| compound | symmetry | case | functional | remark | surface energy σ [J m-2] |
|---|---|---|---|---|---|
| LiO | P-6m2 | (11-20) surface, 7.8 Å film | r2SCAN | - | 1.1 |
| In₃Al₂P₃Sb₂(010) surface | #8 | film thickness 8.4 Å | r2SCAN+rVV10+SOC | doubtful: it includes the strain energy of another functional's geometry | 0.7 |
| Hf₆FeNi(100) surface | #139 | film thickness 6.7 Å | PBEsol | - | 1.9 |
| Nb₄N₅(110) surface | #87 | film thickness 14.5 Å | PBEsol | - | 2.5 |
| MgCuAs(112̄0) surface | #186 | film thickness 6.1 Å | HSE06 | doubtful: it includes the strain energy of another functional's geometry | 0.8 |
| Ge₂Si₂C(100) surface | #44 | film thickness 5.4 Å | HSE06 | doubtful: it includes the strain energy of another functional's geometry | 1.3 |
| LaZnAsN(112̄0) surface | #186 | film thickness 10.0 Å | r2SCAN+SOC | doubtful: it includes the strain energy of another functional's geometry | 0.8 |
| MoP | I41md | (110) surface, 7.9 Å film | BEEF-vdW | doubtful: it includes the strain energy of another functional's geometry | 2.0 |
| MnFe₄PtNi₂(010) surface | #8 | film thickness 5.4 Å | HSE06 | doubtful: it includes the strain energy of another functional's geometry | 1.8 |
| Sr₂SnS₃(001) surface | #15 | film thickness 11.9 Å | SG4 | doubtful: it includes the strain energy of another functional's geometry | 0.4 |
| Al₂CO(110) surface | #122 | film thickness 9.4 Å | rVV10 | doubtful: it includes the strain energy of another functional's geometry | 2.1 |
| Ag2MnCr2S6 | C2/m | (110) surface, 10.1 Å film | LDA+U | doubtful: it includes the strain energy of another functional's geometry | 0.8 |
| AgCuNiSn | Ama2 | (010) surface, 13.4 Å film | PBEsol | - | 1.0 |
| LaAu3Al3 | Pmmn | (100) surface, 8.8 Å film | HSE12 | doubtful: it includes the strain energy of another functional's geometry | 1.2 |
| Y2Zr2O7 | C2/m | (010) surface, 9.4 Å film | PBEsol | - | 1.2 |
| NaAgIn₂Te₄(100) surface | #121 | film thickness 12.8 Å | r2SCAN+rVV10 | - | 0.6 |